First-principles data

Crystal & Symmetry & Functional & CIELAB lightness L* & a* (CIELAB colour) & Yellowness (b*) & CIELAB chroma \\
\hline
Pd6ZnSb2 & P-62m & r2SCAN & 80 & -2 & 4 & 5 \\
Ba2AuIn3Al4 & P-4m2 & r2SCAN & 81 & 0.00 & 0.00 & 0.00 \\
Ir3Si & I4/mcm & r2SCAN & 80 & 3 & -2 & 3 \\
LaAgHg & P-6m2 & r2SCAN & 83 & 5 & 13 & 14 \\
La4Pd5Au2 & P2/m & r2SCAN & 70 & 2 & -2 & 3 \\
Sr2Ni4InSb3 & P-4m2 & r2SCAN & 72 & 3 & 18 & 18 \\
Y2Sn3Sb & I41/amd & r2SCAN & 77 & 2 & 5 & 5 \\
ZrTiRu & Cmcm & r2SCAN & 80 & 1 & 1 & 1 \\
YMgAu2Ga2 & P-3m1 & r2SCAN & 70 & 8 & -4 & 9 \\
Ru2TiAl & P4/mmm & r2SCAN & 77 & -2 & -4 & 5 \\
LaZnAsN & R3m & r2SCAN & 59 & 18 & 27 & 32 \\
CaAg3 & Pmmn & r2SCAN & 92 & -1 & 6 & 6 \\
AgPdSe2 & R3m & r2SCAN & 76 & -3 & -2 & 3 \\
Ca2ZnGa3 & Cm & r2SCAN & 80 & -3 & -3 & 4 \\
Sc5InGa4 & P4/mmm & r2SCAN & 80 & 0.00 & 1 & 1 \\
Rb2LaThS4 & P2/m & r²SCAN+rVV10 & 42 & 11 & -2 & 11 \\